Calculated properties

monoclinic Al1 As3 Te6 [Cm] was studied in r2SCAN, on the structure from HSEsol, of the electrons alone, at long wavelengths, where its n (r²SCAN) equals 4.727 and its r²SCAN-calculated refractive index anisotropy Δn equals 1.507. Within HSE06 with spin-orbit coupling, rhombohedral Hg3 O2 [R32] is found to have a Rashba contribution to the spin texture at the valence band edge (HSE06) of 41 %. Within r2SCAN meta-GGA, hexagonal N4 Nb3 Ta1 [P-6m2] is found to have a bulk elastic modulus of 339 GPa. chalcopyrite CdGeP₂ [I-42d] was studied in a fit to the RPA's screening (on r2SCAN's bands), where its range-separation parameter equals 1.22 Å⁻¹. Within r2SCAN+rVV10, trigonal Cd1 S1 Se1 Zn1 [P3m1] is found to have a shear modulus of 21 GPa and an E-modulus of 56 GPa. Within r2SCAN+rVV10, orthorhombic Ge1 O4 S1 [Pnma] is found to have a shear modulus of 22 GPa and an E-modulus of 53 GPa. Within r2SCAN meta-GGA, cubic As3 Cs2 Na1 O9 [P2₁3] is found to have a calculated Eg (direct) of 4.23 eV. Within r2SCAN+rVV10, wurtzite BeTe is found to have a density of 5.03 g/cm³ and a crystal binding energy relative to isolated atoms of 3.64 eV/atom. In experiments on BeTe (F-43m), the cohesive energy is 661 kJ/mol (heats of formation). In experiments on BeTe (zincblende, F-43m), the density is 5.09 g/cm³ (calculated (X-ray) density). PdPtP4 [P21/c] was studied in r2SCAN+rVV10, where its bulk elastic modulus equals 176 GPa. HgB2Se2 [P-3m1] was studied in r2SCANh, where its calculated Eg (direct) equals 1.68 eV, its density equals 6.52 g/cm³ and its formation energy ΔEcp relative to the most competing phases equals 81 meV atom⁻¹. The (11-23) face of rhombohedral N1 Na1 Si1 [R3m] was studied in r2SCAN+rVV10 (remark: may be polar), where its surface energy γ equals 0.98 J m-2. tetragonal B6 Ba2 Ir3 Os3 Sr1 [I-4m2] was studied in r2SCAN meta-GGA, where its formation enthalpy equals -0.45 eV/atom.